Computed values

r2SCANh run on monoclinic Ba₂Mg₄SbAsBi₂ in #8 (remark: doubtful: it includes the strain energy of another functional's geometry) finished: energy relative to the composition-weighted average of BaMg₂SbBi and BaMg₂AsBi in their P3m1 forms = 3.586 meV atom⁻¹